{"compound": "HfCuGa₂", "space_group": "Cmcm", "system": "P = 2 GPa", "method": "r2SCAN meta-GGA", "V/N [Å^3/atom]": 15.4}
{"compound": "SrIn₃", "space_group": "Pm-3m", "method": "PET-MAD-S 1.6 (machine-learned potential)", "V/N [Å^3/atom]": 27.9}